r²SCAN gives NaSrFe₄As₄ (space group Cmmm) a formation energy per atom of -0.47 eV/atom.
r2SCAN+rVV10 predicts that RbAgH2Br4 (space group I222) has a convex hull distance ΔE_hull of 24 meV atom⁻¹, a cohesion energy of 2.56 eV/atom and a calculated density of 4.02 g/cm³.
r²SCAN predicts that In₉Ga₂Bi (space group P4/mmm) has an energy width ΔE of the hyperbolic window of 0.00 eV and an average interband dielectric loss factor ε″ over the 800–2500 nm band of 69.
r²SCAN gives BaMgPd (space group Pnma) a Ba-5d N(EF) per eV per Ba atom of 0.60 and a Pd-4d N(EF) per eV per Pd atom of 0.080.
HSE06 predicts that RbMgScCl₆ (space group P3̄1c) has a calculated Eg of 5.78 eV.
r2SCAN shifted to the HSE06 gap predicts that Na₃BeO₃ (space group P2₁/c) has a calculated absorption onset energy minus bandgap of 0.03 eV, a lowest photon energy with direct absorption coefficient α_dir ≥ 10 μm⁻¹ of 2.55 eV, an optical absorption coefficient for vertical transitions at a wavelength of 589 nm of 0.00 per μm and an ideal solar cell efficiency η (thickness L = 0.5 μm, direct absorption) of 15.8 %.
r²SCAN predicts that SrYMg₆ (space group Amm2) has an imaginary part of the interband dielectric function at 0.5 eV of 93, an imaginary part of the interband dielectric function at 0.75 eV of 51, an imaginary part of the interband dielectric function at 1 eV of 33, an imaginary part of the interband dielectric function at 1.25 eV of 27, an imaginary part of the interband dielectric function at 1.5 eV of 21 and an imaginary part of the interband dielectric function at 2 eV of 11.
r²SCAN gives CaAsP (space group Cc) a cell volume per atom of 22.9 A^3/atom.